Formula  Space group  System  Functional  Remark  Result
La3PdCu3  C2  Ba substituting for La (12-fold site), 1 in 15  SOGGA11  doubtful: it includes the strain energy of another functional's geometry  substitution energy 0.14 eV
Hf<sub>4</sub>TaSe<sub>10</sub>  No. 164  Cl replacing Se (site 1 of 5), 1 in 40  optB88-vdW  -  density of states within about 0.4 eV of the Fermi level 0.259 states/eV per atom
TaRh2Al  -  (110) film, about 10 Å thick, with Ga for the outermost Al  HISS  -  theoretical band gap 0.00 eV
ordered In<sub>0.75</sub>Ga<sub>0.25</sub>P<sub>0.75</sub>Sb<sub>0.25</sub>  No. 38  neutral antisite P on the Ga sublattice, 32-atom cell, from the pure elements  r²SCAN+D3(BJ)  doubtful: it includes the strain energy of another functional's geometry  formation energy 2.41 eV
TaNb<sub>2</sub>MoSe<sub>8</sub>  No. 25  neutral antisite Mo on the Se sublattice (site 4 of 4), 24-atom cell  vdW-DF2  -  density of states within about 0.4 eV of the Fermi level 0.519 states/eV per atom
Sn<sub>2</sub>Ge<sub>9</sub>Si  No. 156  Sb replacing Ge (site 7 of 9), 1 in 36  r²SCAN+rVV10  doubtful  substitution energy 0.60 eV
ScNiAlN  No. 129  -  r²SCAN  -  volume 12.8 Å³ per atom
(100)-oriented antiperovskite Sr<sub>3</sub>GeO surface  No. 62  3.5 Å film  HSE  -  ionization energy 2.68 eV
ordered Ba<sub>1.5</sub>Sr<sub>1.5</sub>SnO  No. 166  -  MACE-MPA-0 (machine-learned potential)  -  shear modulus (Hill average) 30.92 GPa; Young's modulus (Hill average) 75.49 GPa; elastic constant C11 86.21 GPa; elastic constant C12 23.87 GPa; elastic constant C13 23.54 GPa; elastic constant C33 91.31 GPa
PbGeI4  C2/m  sheet, 1 layer  r²SCAN+rVV10  -  theoretical smallest direct gap 2.941 eV
In<sub>2</sub>SeS<sub>4</sub>  No. 12  -  MS-PBEl  -  hole mass (harmonic mean over directions) 1.182 m_e
Ca<sub>2</sub>PbBr<sub>6</sub>  No. 162  -  GGA-PBEsol  -  elastic Debye temperature 155.7 K